| crystal | symmetry | case | functional | E_rel (reference: R-3m ordering, 14% unlike pairs) [meV per atom] |
|---|---|---|---|---|
| Sc4In3N7 | R-3m, no. 166 | R-3m order with 29% unlike pairs | DFT (PBEsol) | 8.319 |